Simulation summary

trigonal CaMg2As2 (space group P-3m1) by r2SCAN meta-GGA -> ΔE(VB1–VB2) 0.06 eV
tetragonal K4Nb8SiO18(PO4)4 (space group P-4m2) by r2SCAN meta-GGA -> ΔE(VB1–VB2) 0.05 eV